Calculated properties

## aqueous cleavage of the Si-O bond of Si(OSiH3)2(O⁻)-OSiH3 (a cluster model of SiO2 in an alkali) by F⁻, 3 added explicit waters, c(etchant) = 1 mol/L, along the associative path
ωB97M-V/SMD//B3LYP-D4 results
remark: this method missed its lab check; a structure keeps a stray imaginary mode; continuum solvation is poor at so high a charge
overall free-energy barrier ΔG‡ (25 °C, largest climb from the reactants or any earlier minimum): 75.2 kJ/mol
log10 of the reaction rate per bond in 1/s from the Eyring equation at 25 °C with 1 M etchant: -0.4
log_10 of the second-order transition-state theory rate constant per bond in M⁻¹ s⁻¹ (25 °C, dilute limit): -0.4

## oxidation of GeH(SiH₃)₂-SiH₃ (cluster model of SiGe) at the Ge-Si bond by CH₃CO₃H in the presence of HF in water, concerted oxidation pathway, 3 extra explicit waters, 1 mol L⁻¹ pre-associated etchant
r²SCAN-D4/SMD//B3LYP-D4 results
remark: this method missed its lab check; ωB97M-V's barriers for Ge and SiGe are far above those from measured etch rates
overall free-energy barrier ΔG‡ (25 °C, largest climb from the reactants or any earlier minimum): 79.2 kJ/mol
log10 of the reaction rate per bond in 1/s from the Eyring equation at 25 °C with the preassociated etchant complex at 1 M: -1.1

## Si–O bond-breaking reaction of the HF₂⁻ anion with the aluminum silicate cluster SiF₃-OAl(OH)₂(H₂O) in water, associative alternative to the lowest reaction path identified, at 1 M etchant with 3 more explicit waters
ωB97M-V/SMD//B3LYP-D4 results
remark: this method missed its lab check; the metal has fewer neighbors than in many solids, so may react far more easily than its film; the metal may hold too few waters; forms with a further bridge, which can be much lower, were left out
overall free-energy barrier ΔG‡ (25 °C, largest climb from the reactants or any earlier minimum): 56.6 kJ/mol

## acidic Zn–S hydrolysis (cluster: Zn(OH)(H₂O)₂-SH, model for: ZnS, etchant: aq. H₃O⁺), hydrolytic pathway, 1 M etchant, 3 added explicit waters
PBE0-D3(BJ)/SMD//B3LYP-D4 results
remark: this method missed its lab check; the metal has fewer neighbors than in many solids, so may react far more easily than its film; the metal may hold too few waters; ωB97M-V's barriers on metals are below measured ones
overall free-energy barrier ΔG‡ (25 °C, largest climb from the reactants or any earlier minimum): 65.5 kJ/mol
log10 of the reaction rate per bond in 1/s from the Eyring equation at 25 °C with 1 M etchant: 1.3

## the aqueous cleavage of the Si-O bond of Si(OH)3-OGa(OH)2(H2O) (a cluster model of a silicate of Ga) by HF, 3 further explicit waters, etchant at 1 mol/L, associative path
ωB97M-V/SMD//B3LYP-D4 results
remark: this method missed its lab check; the metal has fewer neighbors than in many solids, so may react far more easily than its film; the metal may hold too few waters; forms with a further bridge, which can be much lower, were left out
overall free-energy barrier ΔG‡ (25 °C, largest climb from the reactants or any earlier minimum): 54.7 kJ/mol
log10 of the reaction rate per bond in 1/s from the Eyring equation at 25 °C with 1 M etchant: 3.2

## Si–Si bond of the Si cluster SiH₂(OH)–SiH₃ oxidized by aqueous H₂O₂ in the presence of F⁻, 3 extra explicit H2O, preassociated etchant at 1 mol/L, multistep oxidation
DLPNO-CCSD(T)/CBS//B3LYP-D4 plus ωB97M-V/SMD solvation results
remark: this method missed its lab check
overall free-energy barrier ΔG‡ (25 °C, largest climb from the reactants or any earlier minimum): 58.4 kJ/mol
log10 of the reaction rate per bond in 1/s from the Eyring equation at 25 °C with the preassociated etchant complex at 1 M: 2.6

## the aqueous cleavage of the Si-O bond of Si(OH)3-OH by acid hydrolysis with H3O⁺, 6 further explicit waters, etchant at 1 mol/L, associative path
r²SCAN-D4/SMD//B3LYP-D4 results
remark: this method missed its lab check; probably too high, as the hydronium must stay beside the bond
overall free-energy barrier ΔG‡ (25 °C, largest climb from the reactants or any earlier minimum): 58.3 kJ/mol
log10 of the reaction rate per bond in 1/s from the Eyring equation at 25 °C with 1 M etchant: 2.6

## Hf–O rupture in Hf(OH)₃–OAl(OH)₂(H₂O) by HF₂⁻ in aqueous medium (cluster model, doped or mixed HfO₂), 3 additional explicit water molecules, 1 M etchant, pathway in which the metal first binds the incoming group
r²SCAN-D4/SMD//B3LYP-D4 results
remark: this method missed its lab check; the metal has fewer neighbors than in many solids, so may react far more easily than its film; the metal may hold too few waters; ωB97M-V's barriers on metals are below measured ones; forms with a further bridge, which can be much lower, were left out
overall free-energy barrier ΔG‡ (25 °C, largest climb from the reactants or any earlier minimum): 38.8 kJ/mol
log10 of the reaction rate per bond in 1/s from the Eyring equation at 25 °C with 1 M etchant: 6.0

## aqueous cleavage of the Si-O bond of Si-OH at a corner of the cube Si8O12, whose other corners bear H (a cluster model of SiO2) by water, microsolvated by 3 additional waters, in pure water, associative channel, not the lowest located
PBE0-D3(BJ)/SMD//B3LYP-D4 results
remark: this method missed its lab check
overall free-energy barrier ΔG‡ (25 °C, largest climb from the reactants or any earlier minimum): 91.8 kJ/mol

## the aqueous cleavage of the Ge-Si bond of GeH2(SiH3)-SiH3 (a cluster model of SiGe) by HF, no further explicit waters, etchant at 1 mol/L, direct path with no adduct
ωB97M-V/SMD//B3LYP-D4 results
remark: this method missed its lab check; ωB97M-V's barriers for Ge and SiGe are far above those from measured etch rates
overall free-energy barrier ΔG‡ (25 °C, largest climb from the reactants or any earlier minimum): 195.7 kJ/mol
log10 of the reaction rate per bond in 1/s from the Eyring equation at 25 °C with 1 M etchant: -21.5
log_10 of the second-order transition-state theory rate constant per bond in M⁻¹ s⁻¹ (25 °C, dilute limit): -21.5

## acidic Al–N hydrolysis (cluster: AlF₂(H₂O)-NHAl(OH)₂(H₂O), model for: AlN, etchant: aq. H₃O⁺), hydrolytic pathway, 1 M etchant, 3 added explicit waters
LC-ωPBE-D3(BJ)/SMD//B3LYP-D4 results
remark: this method missed its lab check; the metal has fewer neighbors than in many solids, so may react far more easily than its film; the metal may hold too few waters; ωB97M-V's barriers on metals are below measured ones; forms with a further bridge, which can be much lower, were left out
overall free-energy barrier ΔG‡ (25 °C, largest climb from the reactants or any earlier minimum): 64.8 kJ/mol
log10 of the reaction rate per bond in 1/s from the Eyring equation at 25 °C with 1 M etchant: 1.4

## the aqueous oxidation of the Ge-Ge bond of Ge(GeH3)2(OH)-GeH3 (a cluster model of germanium) by H2O2 with HF, 3 further explicit waters, etchant at 1 mol/L, its parts already together, an alternative to the lowest path found, one-step oxidation
ωB97M-V/C-PCM//B3LYP-D4 results
remark: this method missed its lab check; probably too high, as this functional overestimates saddles with a long O-O bond; ωB97M-V's barriers for Ge and SiGe are far above those from measured etch rates
overall free-energy barrier ΔG‡ (25 °C, largest climb from the reactants or any earlier minimum): 153.1 kJ/mol

## Ge-H scission in the SiGe cluster model GeH(SiH₃)₂-H by H2O, assisted by NH₃, in water, 3 more waters included explicitly, 1 mol dm⁻³ etchant, proceeds directly with no adduct
PBE0-D3(BJ)/SMD//B3LYP-D4 results
remark: this method missed its lab check; ωB97M-V's barriers for Ge and SiGe are far above those from measured etch rates
overall free-energy barrier ΔG‡ (25 °C, largest climb from the reactants or any earlier minimum): 135.3 kJ/mol
log10 of the reaction rate per bond in 1/s from the Eyring equation at 25 °C with 1 M etchant: -10.9

## HF₂⁻-mediated Y–O bond scission in the Y₂O₃ model cluster YCl₂(H₂O)-OY(OH)₂(H₂O) in water, 1 M etchant, 3 extra explicit solvent waters, competing path to the lowest found, bond from metal to incoming group forms first
ωB97M-V/C-PCM//B3LYP-D4 results
remark: this method missed its lab check; the metal has fewer neighbors than in many solids, so may react far more easily than its film; the metal may hold too few waters; ωB97M-V's barriers on metals are below measured ones; forms with a further bridge, which can be much lower, were left out
overall free-energy barrier ΔG‡ (25 °C, largest climb from the reactants or any earlier minimum): 59.8 kJ/mol

## oxidation of the Si-C bond of Si(OSiH₃)₂(OH)-CH₃, a molecular model of low-k SiOCH, by H₂O₂ with added F⁻ ion in aqueous solution, 3 extra explicit H2O, preassociated etchant at 1 mol/L, multistep oxidation
r²SCAN-D4/SMD//B3LYP-D4 results
remark: this method missed its lab check
overall free-energy barrier ΔG‡ (25 °C, largest climb from the reactants or any earlier minimum): 106.9 kJ/mol
log10 of the reaction rate per bond in 1/s from the Eyring equation at 25 °C with the preassociated etchant complex at 1 M: -5.9

## the aqueous cleavage of the In-N bond of In(OH)F(H2O)-NHIn(OH)2(H2O) (a cluster model of InN) by H3PO4, 3 further explicit waters, etchant at 1 mol/L, an alternative to the lowest path found, a path on which the metal first binds the new group
PBE0-D3(BJ)/SMD//B3LYP-D4 results
remark: this method missed its lab check; the metal has fewer neighbors than in many solids, so may react far more easily than its film; the metal may hold too few waters; ωB97M-V's barriers on metals are below measured ones; forms with a further bridge, which can be much lower, were left out
overall free-energy barrier ΔG‡ (25 °C, largest climb from the reactants or any earlier minimum): 71.7 kJ/mol

## the aqueous oxidation of the Si-P bond of SiH2(OH)-PH2 (a cluster model of phosphorus-doped silicon) by H2O2 with NH3, 3 further explicit waters, etchant at 1 mol/L, its parts already together, multistep oxidation
ωB97M-V/SMD//B3LYP-D4 results
remark: this method missed its lab check
overall free-energy barrier ΔG‡ (25 °C, largest climb from the reactants or any earlier minimum): 55.0 kJ/mol
log10 of the reaction rate per bond in 1/s from the Eyring equation at 25 °C with the preassociated etchant complex at 1 M: 3.2

## reaction of aqueous HF₂⁻ with Si(SiH₃)₃-Br (a cluster model of Si after halogen etching) that breaks the Si-Br bond, 4 added explicit waters, c(etchant) = 1 mol/L, along the associative path
ωB97M-V/SMD//B3LYP-D4 results
remark: this method missed its lab check; rough, as its top isn't a saddle
overall free-energy barrier ΔG‡ (25 °C, largest climb from the reactants or any earlier minimum): 16.3 kJ/mol
log10 of the reaction rate per bond in 1/s from the Eyring equation at 25 °C with 1 M etchant: 9.9

## the aqueous cleavage of the Si-Si bond of Si(SiH3)3-SiH3 (a cluster model of silicon) by water (helped by NH3), 3 further explicit waters, etchant at 1 mol/L, an alternative to the lowest path found, associative path
LC-ωPBE-D3(BJ)/SMD//B3LYP-D4 results
remark: this method missed its lab check
overall free-energy barrier ΔG‡ (25 °C, largest climb from the reactants or any earlier minimum): 124.6 kJ/mol

## the aqueous cleavage of the Sn-O bond of Sn(CH3)(OH)2-OSn(OH)2CH3 (a cluster model of a tin-oxo resist) by H3PO4, 3 further explicit waters, etchant at 1 mol/L, an alternative to the lowest path found, a path on which the metal first binds the new group
LC-ωPBE-D3(BJ)/SMD//B3LYP-D4 results
remark: this method missed its lab check; rough, as a constrained structure stands in for a saddle; the metal has fewer neighbors than in many solids, so may react far more easily than its film; the metal may hold too few waters; ωB97M-V's barriers on metals are below measured ones; forms with a further bridge, which can be much lower, were left out
overall free-energy barrier ΔG‡ (25 °C, largest climb from the reactants or any earlier minimum): 28.2 kJ/mol

## OH⁻-mediated Ge–Si bond scission in the SiGe model cluster GeH₂(SiH₃)-SiH₃ in water, 4 more waters included explicitly, 1 mol dm⁻³ etchant, proceeds directly with no adduct
ωB97M-V/SMD//B3LYP-D4 results
remark: this method missed its lab check; ωB97M-V's barriers for Ge and SiGe are far above those from measured etch rates
overall free-energy barrier ΔG‡ (25 °C, largest climb from the reactants or any earlier minimum): 120.0 kJ/mol
log10 of the reaction rate per bond in 1/s from the Eyring equation at 25 °C with 1 M etchant: -8.2
log_10 of the second-order transition-state theory rate constant per bond in M⁻¹ s⁻¹ (25 °C, dilute limit): -8.2

## Si-H scission in the SiGe cluster model SiH(GeH₃)₂-H by H2O, assisted by NH₃, in water, associative alternative to the lowest reaction path identified, at 1 M etchant with 3 more explicit waters
PBE0-D3(BJ)/SMD//B3LYP-D4 results
remark: this method missed its lab check
overall free-energy barrier ΔG‡ (25 °C, largest climb from the reactants or any earlier minimum): 93.4 kJ/mol

## oxidative attack of peracetic acid on the Ge–Si bond of Ge(OH)F₂–SiH₃ (a cluster mimicking SiGe) in aqueous medium, stepwise oxidative pathway, 1 M etchant, 3 added explicit waters
ωB97M-V/C-PCM//B3LYP-D4 results
remark: this method missed its lab check; B3LYP-D4 and ωB97M-V disagree, so the saddle may be misplaced; ωB97M-V's barriers for Ge and SiGe are far above those from measured etch rates
Δ‡G at 25 °C (greatest increase from the reactants or any preceding local minimum, counting those off the path): 64.2 kJ/mol
log10 of the reaction rate per bond in 1/s from the Eyring equation at 25 °C with 1 M etchant: 1.5

## wet-etch step in which aqueous HF₂⁻ with NH₄⁺ cleaves the Ge-Ge bond of GeH₂(OH)-GeH₃ (cluster model of Ge), 1 M pre-complexed etchant, +3 explicit H2O, associative route, alternative to the lowest route found
r²SCAN-D4/SMD//B3LYP-D4 results
remark: this method missed its lab check; rough, as a constrained structure stands in for a saddle; ωB97M-V's barriers for Ge and SiGe are far above those from measured etch rates
overall free-energy barrier ΔG‡ (25 °C, largest climb from the reactants or any earlier minimum): 130.6 kJ/mol